First-principles data

Calculations on neutral interstitial Sn (Sn_i) in Pt2SnTiSe8 (No. 12) (24-atom host supercell) with r2SCAN+rVV10 yield a largest shift of a host atom of 2.358 Å.
With r2SCAN, we obtain for neutral interstitial Zr (Zr_i) in Zr4CO (No. 30) (24-atom host supercell) a largest shift of a host atom of 0.534 Å.
Calculations on the neutral C interstitial (C_i) in Pd6TaHf (No. 194) (32-atom host supercell) with r2SCAN yield a largest shift of a host atom of 0.213 Å.
With r2SCAN, we obtain for neutral interstitial I (I_i) in ZnRbI3 (No. 12) (30-atom host supercell) a largest shift of a host atom of 2.165 Å.
Calculations on neutral interstitial Zr (Zr_i) in Rh8ZrSb2 (No. 71) (33-atom host supercell) with r2SCAN yield a largest shift of a host atom of 0.141 Å.
With r2SCAN, we obtain for neutral interstitial H (H_i) in Ca5Ge3H (No. 140) (36-atom host supercell) a largest shift of a host atom of 0.167 Å.
With r2SCAN, we obtain for neutral interstitial Ir (Ir_i) in RhIrBaB2 (No. 119) (25-atom host supercell) a largest shift of a host atom of 3.087 Å.
Calculations on the neutral H interstitial (H_i) in AlMnB (No. 12) (36-atom host supercell) with r2SCAN yield a largest shift of a host atom of 0.090 Å.
With r2SCAN, we obtain for a neutral Zr interstitial in ZrVSi2O7 (C2) (33-atom cell) a largest shift of a host atom of 2.077 Å.
Calculations on a neutral Zn interstitial in HgZn4STe4 (Cm) (30-atom cell) with r2SCAN yield a largest shift of a host atom of 2.467 Å.
With r2SCAN, we obtain for a neutral S-on-Ir antisite in IrGaS (Pmn21) (24-atom cell) a largest shift of a host atom of 0.254 Å.
With r2SCAN, we obtain for neutral interstitial Ge (Ge_i) in Mn4GeS8 (No. 166) (26-atom host supercell) a largest shift of a host atom of 0.085 Å.
Calculations on the neutral H interstitial (H_i) in Ti3Nb2C5 (No. 12) (30-atom host supercell) with r2SCAN yield a largest shift of a host atom of 0.103 Å.
Calculations on a neutral Li interstitial in BaSrAl4O8 (Imm2) (28-atom cell) with r2SCAN yield a largest shift of a host atom of 0.439 Å.
Calculations on the neutral C interstitial (C_i) in PdCa3Ge3 (No. 63) (28-atom host supercell) with r2SCAN yield a largest shift of a host atom of 0.391 Å.
With PBEsol, we obtain for the neutral Li interstitial (Li_i) in Ga7InSb8 (No. 25) (32-atom host supercell) a largest shift of a host atom of 0.090 Å.
Calculations on neutral interstitial Si (Si_i) in CoHfSi (No. 62) (24-atom host supercell) with r2SCAN yield a largest shift of a host atom of 1.311 Å.
Calculations on a neutral O vacancy (5-fold site) in LaCuO3 (Imma) (40-atom cell) with r2SCAN yield a largest shift of a host atom of 0.151 Å.
Calculations on neutral interstitial Mg (Mg_i) in Ga4Mg7 (No. 187) (33-atom host supercell) with r2SCAN yield a largest shift of a host atom of 2.504 Å.
With r2SCAN, we obtain for a neutral O interstitial in CaMgLa2 (P4mm) (32-atom cell) a largest shift of a host atom of 0.344 Å.
With r2SCAN, we obtain for neutral Ga on the Al site (GaAl) (next to 1 N) in Al3Ga3NAs5 (No. 6) (24-atom host supercell) a largest shift of a host atom of 0.039 Å.
Calculations on the neutral O interstitial (O_i) in In2NP (No. 8) (36-atom host supercell) with r2SCAN yield a largest shift of a host atom of 0.445 Å.
With r2SCAN, we obtain for the neutral H interstitial (H_i) in CrNb5 (No. 65) (24-atom host supercell) a largest shift of a host atom of 0.057 Å.
With r2SCAN, we obtain for neutral interstitial In (In_i) in In4Au3Sb2 (No. 156) (36-atom host supercell) (remark: doubtful: the cell, or its vacuum, may be too small for this result) a largest shift of a host atom of 0.738 Å.